Calculated properties

compound  space group  case  functional  remark  result
Cu<sub>4</sub>Pt<sub>5</sub>(110) surface  I4/mmm, no. 139  11.4 Å thick film  HSE06  -  density of states within about 0.2 eV of the Fermi energy 0.532 states/eV per atom
chalcopyrite silver indium telluride  -  Pt dopant on an Ag site, 1 out of 8  r2SCAN+SOC  doubtful: it includes the strain energy of another functional's geometry  substitution energy E<sub>sub</sub> 1.06 eV
CoCl<sub>3</sub> (cobalt(III) chloride)  R-3, no. 148  -  rev-vdW-DF2  -  ΔE<sub>f</sub> -0.82 eV/atom
Fe<sub>2</sub>Mn<sub>3</sub>Ge<sub>3</sub>  Fmmm, no. 69  -  PBEsol  -  avg. distance from Fe to its 8 NNs 2.457 Å
InZnLaCa  -  (110)-oriented film, approx. thickness 8 Å, Sr instead of the outermost Ca  GAM  -  density of states within about 0.2 eV of the Fermi energy 0.743 states/eV per atom
ZnNi<sub>2</sub>SrF<sub>8</sub>(100) surface  Cmmm, no. 65  10.2 Å thick film  HSE06  -  surface energy γ 0.56 J m⁻²
HfGe<sub>2</sub>BiO<sub>8</sub>(100) surface  I-4m2, no. 119  6.8 Å thick film  LDA  -  density of states within about 0.2 eV of the Fermi energy 0.210 states/eV per atom
AgCs<sub>2</sub>As  Cmcm, no. 63  -  r²SCAN  -  atomic volume 37.1 Å^3/atom
AgPt<sub>4</sub>Ca  F-43m, no. 216  neutral Ag-on-Pt antisite, 24 atoms per supercell  BEEF-vdW  -  density of states within about 0.4 eV of the Fermi energy 0.552 states/eV per atom
Ag<sub>3</sub>PSe<sub>4</sub>  Pmn2<sub>1</sub>, no. 31  Te dopant on an Ag site (site 1 of 2), 1 out of 12  PBEsol  -  calculated largest energy gap near the Fermi level 0.586 eV; calculated ε(lowest unoccupied) − ε(highest occupied) 0.000 eV
SnSc<sub>2</sub>N(11-20) surface  R-3m, no. 166  8.2 Å thick film  HSE06  -  density of states within about 0.2 eV of the Fermi energy 0.389 states/eV per atom
Pb5S2SeTe2  C2/m  (010) surface, 8.7 Å film  HSE06  -  calculated E<sub>g</sub> (direct) 1.681 eV
Al<sub>3</sub>AsSb<sub>2</sub>(10-10) surface  P6<sub>3</sub>mc, no. 186  7.3 Å thick film  HSE06  -  VBM depth below vacuum 5.26 eV
B8 aluminum phosphide  -  Mg dopant on an Al site, 1 out of 18  HSE06  doubtful: it includes the strain energy of another functional's geometry  substitution energy E<sub>sub</sub> 0.40 eV
KNbO3  P4mm  Ge substituting for Nb, 1 in 8  HSE06  doubtful: it includes the strain energy of another functional's geometry  substitution energy E<sub>sub</sub> 7.64 eV
ZnO (zinc oxide)  -  P dopant on a Zn site, 1 out of 24  HSE06  doubtful: it includes the strain energy of another functional's geometry  substitution energy E<sub>sub</sub> 2.76 eV
Ta6WCo5  Immm  -  PBEsol  not the ground state  theoretical density 14.94 g/cm3; mean nearest-neighbour (NN) spacing 2.634 Å; length of lattice vector a 4.354 Å; cell parameter along the b axis 6.137 Å; unit-cell edge length c 13.01 Å; avg. distance from Ta to its 14 NNs 2.836 Å
MoNb<sub>2</sub>Si<sub>2</sub>  P4/mbm, no. 127  -  PET-OMat-S (machine-learned potential)  -  G<sub>VRH</sub> 111.6 GPa; E<sub>VRH</sub> 282.3 GPa; elastic modulus C<sub>11</sub> 343.4 GPa; elastic modulus C<sub>12</sub> 146.6 GPa; elastic modulus C<sub>13</sub> 134.9 GPa; elastic modulus C<sub>33</sub> 288.8 GPa
MgCd3Hg2Te6  C2  -  PBEsol+D3(BJ)  -  calculated largest energy gap near the Fermi level 0.401 eV; calculated ε(lowest unoccupied) − ε(highest occupied) 0.401 eV
Al<sub>2</sub>CoLaMg  P4/mmm, no. 123  neutral Al vacancy defect, 30 atoms per supercell  HSE06  -  density of states within about 0.4 eV of the Fermi energy 0.382 states/eV per atom
SnSi<sub>7</sub>C<sub>2</sub>Ge<sub>6</sub>  Imm2, no. 44  neutral Si-on-Ge antisite (site 1 of 3), 32 atoms per supercell  HISS  -  density of states within about 0.4 eV of the Fermi energy 0.089 states/eV per atom
Sn<sub>3</sub>TiS<sub>6</sub>Se<sub>2</sub>  P3m1, no. 156  In dopant on a Sn site (site 3 of 3), 1 out of 12  LDA  doubtful: the moment doesn't fit the electron count, so bands are partly filled on this k-mesh  net magnetic moment of the simulation cell (spin only) 0.560 μ_B; maximum spin magnetic moment on a single atom 0.091 μ_B
ScTaO<sub>4</sub> (scandium tantalate)  Cmmm, no. 65  -  r²SCAN  -  hole effective mass m<sub>h</sub>* harmonically averaged over directions 2.081 m_e
pyrite platinum pernitride  -  Zr dopant on a Pt site, 1 out of 8  HSE06  -  calculated largest energy gap near the Fermi level 1.582 eV; calculated ε(lowest unoccupied) − ε(highest occupied) 1.582 eV